Simulation summary

crystal & symmetry & case & functional & result \\
\hline
ZnCr2O4 & Fd-3m & - & Meep, on r²SCAN with the gap of HSE06 & wire grid polarizer contrast ratio at 193 nm 9.1 dB; TM transmittance of the wire-grid polarizer at 193 nm 55 % \\
Al2Ge4O10(O2) & P-1, No. 2 & - & r²SCAN+rVV10 & phonon thermal conductivity κph in the direction where it is highest, from the Boltzmann equation with r2SCAN at 300 K 22.38 W/(m·K) \\
Ag2CuCoO4 & P2/m, No. 10 & temperature: 300, mass of: Cu, mass: 197.0 & Boltzmann equation in the hybrid HSE06, with Cu's mass set to 197 & mean relative phonon linewidth at 300 K (BTE, HSE06, one element's mass changed) 0.65 %; wave-like tunneling fraction of κL at 300 K from the HSE06 Boltzmann transport equation with one element's atomic mass altered 0.44 %; proportion of heat-carrying phonon scattering due to 4-phonon interactions at 300 K (Peierls-Boltzmann equation, HSE06 hybrid functional, one element assigned a different mass) 14.6 %; Λ50% of κL accumulation (300 K, BTE, HSE06, one element's mass changed) 96.8 nm \\
V2Si2O7 & Fd-3m, No. 227 & - & r2SCAN meta-GGA & formation enthalpy -2.8 eV per atom \\